Calculated properties

| Formula | Symmetry | Theory | Result |
|---|---|---|---|
| Na2TlInSe4 | I-4 | r2SCAN+rVV10 | m*_DOS (electrons) 0.25 m₀; N_C (300 K) 3.2e+18 cm⁻³; energy difference between the first and second conduction bands 1.64 eV; hole mass 0.73 m₀; hole density-of-states effective mass 0.77 m₀; effective density of states at the valence band edge at 300 K 1.7e+19 cm⁻³ |
| Cs4MoF7 | C2/m | r2SCAN+U | closest Mo–F contact distance 2.05 Å; closest Cs–F contact distance 2.79 Å |
| FeSnRuO6 | P42nm | HSE06 | calculated band-gap energy 1.29 eV |
| YNiIn | P-62m | r²SCAN | reflectance at 450 nm 50 %; reflectance at 550 nm 56 %; reflectance at 633 nm 50 %; reflectance at 650 nm 51 % |
| AgBi2F11 | Ibam | r²SCAN | heat of formation -1.88 eV per atom |
| Cs2In2Cl5 | Imma | r2SCAN+rVV10 | 5p-projected electron count per Cs site in the occupied bands 6.0; DOS-weighted average of E − E_F over occupied Cs 5p states -9.69 eV; 5s-projected electron count per In site in the occupied bands 1.5; DOS-weighted average of E − E_F over occupied In 5s states -4.49 eV; 5p-projected electron count per In site in the occupied bands 1.0; 3p-projected electron count per Cl site in the occupied bands 5.5 |
| YNiZn | Pmma | r²SCAN | σ_abs/V for a small spherical nanoparticle in water at λ = 400–700 nm 18 μm²/μm³; σ_abs/V for a small spherical nanoparticle in water at λ = 700–1350 nm 5.3 μm²/μm³ |
| Sc2CF2 | R-3m | r2SCAN+rVV10 | calculated band-gap energy 1.21 eV |